Calculated properties

| crystal | space group | system | theory | remark | result |
|---|---|---|---|---|---|
| MnSeO₃ (manganese(II) selenite) | P2₁/c, No. 14 | (011) surface plane, outermost layer O, subsurface Mn and SeO₂ | r²SCAN+U | - | magnetization integrated within the sphere around each topmost Mn atom 3.98 Bohr magnetons |
| hexagonal lanthanum sesquioxide | - | Zn diffusing interstitially, q = +2 | CCSD(T) embedded in RPA+ | The lowest form's or the saddle's largest moves, in the smaller cell and then in HSE06, add up to over 0.8 Å, so HSE06's value is less sure; this method missed its lab check | activation energy for migration in the (0 0 1) plane 0.33 eV |
| BaAl₄S₇ | Pmn2₁, No. 31 | (010) surface plane, outermost layer BaS₃, subsurface 2 Al | r2SCAN | - | computed E_g(surface) 2.53 eV |
| Y₂WO₆ (yttrium oxytungstate) | P2₁2₁2₁, No. 19 | (001) surface plane, outermost layer O, subsurface O | r2SCAN | - | surface formation energy 1.26 J/m^2 |
| 4H-aluminium nitride | P6₃mc, No. 186 | Al_N defect, 2a site (0, 0, 0.31), most favorable growth conditions for the defect | r²SCAN with HSE06 band edges | further charges may be stable | defect formation energy E^f for a mid-gap Fermi level 7.01 eV |
| SrSc₂O₄ (strontium scandate) | Pnma, No. 62 | Vac_Sc defect, Wyckoff site 4c, atomic coordinates 0.07, 0.25, 0.39 | HSE06 | further charges may be stable | (+/−) CTL above the VBM 1.11 eV; (+/−) CTL below the CBM 4.04 eV; (−/2−) CTL above the VBM 1.27 eV; (−/2−) CTL below the CBM 3.88 eV; (2−/3−) CTL above the VBM 1.71 eV; (2−/3−) CTL below the CBM 3.45 eV |
| diamond (carbon) | - | B_C-N_C associate | HSE06 | - | acceptor ionization energy (0/−) 4.79 eV; (0/−) CTL below the CBM 0.52 eV |
| K2HgCl4·H2O | Pbam | (101) surface, ending in K over KH, from the bulk band edges | HSE06 | - | EA 2.98 eV |
| Pu(HPO₃)₂ | P3̄m1, No. 164 | neutral Vac_H defect, H-rich | r²SCAN+rVV10 | - | E_f (unrelaxed) 1.79 eV; net magnetic moment change Δμ 1 Bohr magnetons |
| NaBa3TaO6 | R-3c | Ba on Na's site | r²SCAN with HSE06 band edges | - | unpaired-electron count n_unp at a net charge of +1 0.00; unpaired-electron count n_unp at a net charge of 0 1; unpaired-electron count n_unp at a net charge of -1 0.00 |
| Sr₆Sc₂Al₄O₁₅ | C2, No. 5 | (100) surface plane, outermost layer Sr, subsurface O, from the bulk band edges | r2SCAN | - | ionization potential (IP) 2.75 eV |
| Sr₂ZnPdO₅ | Cmc2₁, No. 36 | Pd_Zn defect, at the chemical potentials of the host's decomposition phases | r²SCAN with HSE06 band edges | further charges may be stable | defect formation energy E^f for a mid-gap Fermi level 1.30 eV |